Simulation summary

Formula & Space group & Functional & Volume [Å³ per atom] \\
\hline
monoclinic LaCuOTe & P2_1/m & r2SCAN meta-GGA & 20.5 \\